DFT results

r2SCAN+rVV10 gives initially unpassivated iridium (111) surface with nitrogen adsorbed to an areal density of 5.2 atoms/nm² (surface area of 0.76 nm² per cell) (remark: from a provisional projection) a mean N-Ir ICOHP (added N bonded to 3 Ir, in an hcp hollow) of -5.10 eV and a mean N-Ir bond order ICOBI (added N bonded to 3 Ir, in an hcp hollow) of 0.72.